At the r2SCAN+rVV10 level, Rb2VSe3 in C2/m, #12 shows a field gradient Vzz (V) of 5.30 ×10²¹ V/m², a field gradient's asymmetry (V) of 0.65, a quadrupole coupling size (V) of 6.66 MHz and a highest NQR line (V) of 1.37 MHz. According to DFT-r2SCAN, Ag2TeS3 in C2/c has a field gradient Vzz (Ag) of -1.94 ×10²¹ V/m², a field gradient's asymmetry (Ag) of 0.13, a field gradient Vzz (Te) of -18.0 ×10²¹ V/m² and a field gradient's asymmetry (Te) of 0.02. According to DFT-r2SCAN, BiCuPtS3 in P212121 has a field gradient Vzz (Bi) of -34.0 ×10²¹ V/m², a field gradient's asymmetry (Bi) of 0.70, a quadrupole coupling size (Bi) of 346 MHz, a highest NQR line (Bi) of 55.4 MHz, a field gradient Vzz (Cu) of 1.93 ×10²¹ V/m² and a field gradient's asymmetry (Cu) of 0.16. According to DFT-r2SCAN, Mg8Pt2In in C2/m, #12 has a field gradient Vzz (In) of -9.09 ×10²¹ V/m², a field gradient's asymmetry (In) of 0.72, a quadrupole coupling size (In) of 170 MHz and a highest NQR line (In) of 27.0 MHz. At the DFT-r2SCAN level, Ra2PoO5 in C2/c, #15 shows a field gradient Vzz (Ra) of 26.5 ×10²¹ V/m², a field gradient's asymmetry (Ra) of 0.91, a field gradient Vzz (Po) of 44.9 ×10²¹ V/m² and a field gradient's asymmetry (Po) of 0.12. According to r2SCAN+rVV10, C14H8Cu2N14 in P2_1/c, #14 has a field gradient Vzz (Cu) of -16.7 ×10²¹ V/m², a field gradient's asymmetry (Cu) of 0.76, a quadrupole coupling size (Cu) of 89.0 MHz and a highest NQR line (Cu) of 48.6 MHz. At the r2SCAN+rVV10 level, Ca4PbBiF in Cmcm, #63 shows a field gradient Vzz (F) of -1.17 ×10²¹ V/m² and a field gradient's asymmetry (F) of 0.09. According to DFT-r2SCAN, MgNi2Ga2 in P-3m1 has a field gradient Vzz (Mg) of 2.90 ×10²¹ V/m², a field gradient's asymmetry (Mg) of 0.00, a quadrupole coupling size (Mg) of 13.9 MHz, a highest NQR line (Mg) of 4.18 MHz, a field gradient Vzz (Ga) of -9.76 ×10²¹ V/m² and a field gradient's asymmetry (Ga) of 0.00. According to r2SCAN+U+rVV10, MnBr2·2H2O in C2/m, #12 has a field gradient Vzz (Br) of -8.13 ×10²¹ V/m², a field gradient's asymmetry (Br) of 0.88, a quadrupole coupling size (Br) of 60.7 MHz and a highest NQR line (Br) of 34.0 MHz. At the DFT-r2SCAN level, BiPdF6 in Fm-3m, #225 shows a field gradient Vzz (F) of 19.8 ×10²¹ V/m² and a field gradient's asymmetry (F) of 0.00. At the DFT-r2SCAN level, FeSn2 (iron distannide) in Fddd, #70 shows a field gradient Vzz (Fe) of -1.20 ×10²¹ V/m² and a field gradient's asymmetry (Fe) of 0.39. At the DFT-r2SCAN level, CaAgAu2 in P4/mmm, #123 shows a field gradient Vzz (Ca) of -0.01 ×10²¹ V/m², a field gradient Vzz (Ag) of 5.95 ×10²¹ V/m² and a field gradient's asymmetry (Ag) of 0.00.